DFT results

According to DFT-HSE06, one N atom replacing one O atom in amorphous In-Ga-Zn oxide (In:Ga:Zn atomic ratio 1:1:4) (site-averaged value) (remark: a learned potential made the glass; not checked against measurements, and a related check on crystals missed; the RPA puts such levels lower in energy) has a (1+/1-) thermodynamic transition level below the conduction band edge of 0.80 eV. According to DFT-r2SCAN, an O atom (bonded to 2 Ga and 1 Zn; 3.79 Å from the defect) at an O vacancy (charge 0; the missing O was bonded to 2 In and 1 Ga; nearest metals Ga at 1.1 Å, In at 2.0 Å, In at 3.0 Å, Zn at 3.2 Å and In at 3.6 Å) in amorphous InGaZnO4 cooled from the melt at 270 K/ps (remark: such values missed their lab check; a learned potential made the glass; includes a lasting rearrangement of the glass) has a C_Q (e²qQ/h) of ¹⁷O of 5.06 MHz and an asymmetry parameter of the nuclear quadrupole interaction of 0.50. At the optB88-vdW//rev-vdW-DF2 level, the reaction Ti(N(CH3)2)3(Cp)* → Ti(CH3NCH2)(N(CH3)2)2(Cp)* + H* on Si-terminated C54-TiSi2(111) (remark: this method puts whole depositions too far uphill) shows a reaction energy with each species adsorbed separately of 0.17 eV. According to r2SCAN on r2SCAN+rVV10 geometries, an F atom (bonded to Ge of the surface; F-surface Ge 1.77 Å) of reacted XeF2 (split into Xe (with no bond to the surface) and 2 × F (on Ge)) on clean Ge(100)-p(2×2) surface with asymmetric dimers (surface coverage 0.78 nm⁻²) (remark: other products may be lower) has a ground-state q_Bader(F) of -0.72 e, a final-state partial charge on F from Bader analysis, including the charge of the core hole of 0.00 e and an increase in the adsorbate's Bader electron population with the core hole (an overestimate of the charge transfer) of 0.24. At the r2SCAN-D4//PBE0-D3(BJ) level, the gas-phase reaction Zn(NMe2)2 → ZnH(NMe2) + MeN=CH2 (remark: not checked against measurements) shows a reaction enthalpy at 298 K of 96.1 kJ mol⁻¹. At the DFT-r2SCAN level, antipolar Pbca-ZrO2 with 12.5% of the host cations replaced by indium and 12.5% by tantalum (zero stress, one Zr24In4Ta4O64 special quasirandom structure (SQS)) (remark: not checked against measurements) shows a total energy difference with respect to the polar Pca2_1 polymorph of -8.0 meV per formula unit. According to DFT-r2SCAN, an O vacancy filled by one H in amorphous In-Ga-Zn oxide, In:Ga:Zn atomic ratio 4:1:1 (remark: a learned potential made the glass; not checked against measurements; in r2SCAN it would probably ionise first at some sites) has an inter-site standard deviation of the lowest single-step barrier, metal-bound H to hydroxyl, charge +1 of 0.24 eV and a lowest single-hop barrier, standard deviation over sites (q = +1, H moves among the metals) of 0.73 eV. According to RPBE-D3//r2SCAN+rVV10, SiMe3F adsorbed on β-Si3N4(0001) with 6.0 NH2 and 6.0 NH per nm² (adsorbed without dissociation, 0.67/nm²) (remark: not checked against measurements) has an E_ad (negative values indicate attraction to the surface) of -0.47 eV. According to HSE06 on r2SCAN geometries, Sc-doped InGaZnO4 (R3m, 25% of In sites substituted, 3.1×10²¹ cm⁻³) (layered Ga/Zn ordering, periodically repeated neutral impurities, r2SCAN lattice of the pure host crystal, spin-orbit coupling not included) (remark: not checked against measurements) has a mean energy of the Sc d level in the conduction band relative to the VBM of 6.64 eV, a Sc d-band minimum in the conduction band (relative to E_V) of 6.01 eV, a high-energy edge of the scandium d level in the conduction band, measured from the top of the valence band of 7.56 eV, a Sc d-level occupancy (level in the CB) of 0.0 % and a proportion of the scandium d level in the conduction band residing on scandium of 62 %. According to RPBE//rev-vdW-DF2, SiHI2 adsorbed on the Co/Si termination of CoSi2(110) (remark: the same calculation in rev-vdW-DF2 missed its lab check; some starts fell apart, so it may be short-lived) has a formation energy (gas-phase references: HI, SiH4, H2) of -1.79 eV. At the r2SCAN+rVV10 level, bis(tert-butylimido)bis(dimethylamido)molybdenum adsorbed on methylated a-SiO2 slab modeling SiOCH, bearing 2.8 Si-CH3 groups and 1.4 OH groups per nm² (A = 1.45 nm² per cell) (remark: not checked against measurements; one patch of a glass that a learned potential made; the slab may have a lower form) shows a molecular adsorption energy (negative if bound) of -1.07 eV. At the DFT-r2SCAN level, boron-doped wurtzite GaN (4.17% of cation sites) ((0001) film, 0% epitaxial strain, one Ga46B2N48 SQS supercell, single-domain state) (remark: not checked against measurements) shows a 33 component of the piezoelectric stress tensor e of 0.67 C/m2, a 31 component of the piezoelectric stress tensor e of -0.38 C/m2, a 15 component of the piezoelectric stress tensor e of -0.25 C/m2 and an e31,f of -0.54 C/m2.